Calculated properties

With r2SCAN-D4/SMD//B3LYP-D4, we obtain for the OH⁻-induced splitting of the Si–N bond of the water-solvated silicon nitride cluster SiF3-N(SiH3)2 (3 further explicit waters, etchant at 1 mol/L, associative path) (remark: this method missed its lab check; the change with temperature is unreliable; ωB97M-V's Si-N barriers are far below those from measured etch rates) a log10(k_Eyring/s⁻¹) per bond at 80 °C with 1 mol/L etchant of 2.1. Calculations on the Ge(SiH3)2F-SiH3 + HO2⁻ reaction in aqueous solution (Ge–Si bond oxidation, SiGe cluster model) (3 further explicit waters, etchant at 1 mol/L, multistep oxidation) with r2SCAN-D4/SMD//B3LYP-D4 (remark: this method missed its lab check; the change with temperature is unreliable; ωB97M-V's barriers for Ge and SiGe are far above those from measured etch rates) yield a log10(k_Eyring/s⁻¹) per bond at 80 °C with 1 mol/L etchant of 8.5. With PBE0-D3(BJ)/SMD//B3LYP-D4, we obtain for the aqueous cleavage of the Si-F bond of Si(OSiH3)3-F (a cluster model of fluorinated SiO2) by water (helped by F⁻) (3 further explicit waters, etchant at 1 mol/L, associative path) (remark: this method missed its lab check; the change with temperature is unreliable) a log10(k_Eyring/s⁻¹) per bond at 80 °C with 1 mol/L etchant of 2.4. Calculations on the aqueous cleavage of the Si-H bond of SiH(GeH3)F-H (a cluster model of SiGe) by F⁻ (3 further explicit waters, etchant at 1 mol/L, associative path) with PBE0-D3(BJ)/SMD//B3LYP-D4 (remark: this method missed its lab check; the change with temperature is unreliable) yield a log10(k_Eyring/s⁻¹) per bond at 80 °C with 1 mol/L etchant of -1.8. With r2SCAN-D4/SMD//B3LYP-D4, we obtain for the aqueous cleavage of the Si-Si bond of Si(SiH3)(OH)F-SiH3 (a cluster model of silicon) by HF2⁻ (3 further explicit waters, etchant at 1 mol/L, associative path) (remark: this method missed its lab check; the change with temperature is unreliable) a log10(k_Eyring/s⁻¹) per bond at 80 °C with 1 mol/L etchant of 4.2. With ωB97M-V/C-PCM//B3LYP-D4, we obtain for the aqueous cleavage of the Si-N bond of Si(NH2)3-N(CH3)2 (a cluster model of SiCN) by OH⁻ (3 further explicit waters, etchant at 1 mol/L, associative path) (remark: this method missed its lab check; the change with temperature is unreliable; ωB97M-V's Si-N barriers are far below those from measured etch rates) a log10(k_Eyring/s⁻¹) per bond at 80 °C with 1 mol/L etchant of -0.1. Calculations on Si-Si scission by H2F3⁻(aq) (Si model cluster: SiH2(SiH3)-SiH3) (3 further explicit waters, etchant at 1 mol/L, associative path) with ωB97M-V/C-PCM//B3LYP-D4 (remark: this method missed its lab check; the change with temperature is unreliable) yield a log10(k_Eyring/s⁻¹) per bond at 80 °C with 1 mol/L etchant of -4.4. With LC-ωPBE-D3(BJ)/SMD//B3LYP-D4, we obtain for the reaction in which aqueous H2O2 oxidizes the silicon–silicon bond of the SiH2(OH)-Si(SiH3)(GeH3)2 cluster model for SiGe (3 further explicit waters, etchant at 1 mol/L, multistep oxidation) (remark: this method missed its lab check; the change with temperature is unreliable) a log10(k_Eyring/s⁻¹) per bond at 80 °C with 1 mol/L etchant of -5.0. Calculations on aqueous-phase Si–N bond breaking by H3PO4 in silicon nitride modeled by the Si(NH2)3-NH2 cluster (3 further explicit waters, etchant at 1 mol/L, associative path) with ωB97M-V/C-PCM//B3LYP-D4 (remark: this method missed its lab check; the change with temperature is unreliable; ωB97M-V's Si-N barriers are far below those from measured etch rates) yield a log10(k_Eyring/s⁻¹) per bond at 80 °C with 1 mol/L etchant of 5.0 and a log10(k_Eyring/s⁻¹) per bond at 160 °C with 1 mol/L etchant of 6.5. Calculations on Si-O bond breaking by HCl(aq) in SiO2 modeled as a Si(OH)2F-OSiH3 cluster (3 further explicit waters, etchant at 1 mol/L, its parts already together, direct path with no adduct) with LC-ωPBE-D3(BJ)/SMD//B3LYP-D4 (remark: this method missed its lab check; the change with temperature is unreliable) yield a log10(k_Eyring/s⁻¹) per bond at 80 °C with 1 mol/L pre-associated etchant of -1.3. With LC-ωPBE-D3(BJ)/SMD//B3LYP-D4, we obtain for the NH3-mediated splitting of the Al–O bond in the Al(OH)2(H2O)-OSi(OH)3 cluster model of aluminum silicate in aqueous media (3 further explicit waters, etchant at 1 mol/L, a path on which the metal first binds the new group) (remark: this method missed its lab check; the change with temperature is unreliable; the metal has fewer neighbors than in many solids, so may react far more easily than its film; the metal may hold too few waters; ωB97M-V's barriers on metals are below measured ones; forms with a further bridge, which can be much lower, were left out) a log10(k_Eyring/s⁻¹) per bond at 80 °C with 1 mol/L etchant of 4.4. With r2SCAN-D4/SMD//B3LYP-D4, we obtain for aqueous-phase Si–N bond breaking by H3PO4 in silicon nitride modeled by the Si(NHSiH3)2F-NHSiH3 cluster (3 further explicit waters, etchant at 1 mol/L, associative path) (remark: this method missed its lab check; the change with temperature is unreliable; ωB97M-V's Si-N barriers are far below those from measured etch rates) a log10(k_Eyring/s⁻¹) per bond at 80 °C with 1 mol/L etchant of 5.9 and a log10(k_Eyring/s⁻¹) per bond at 160 °C with 1 mol/L etchant of 5.3.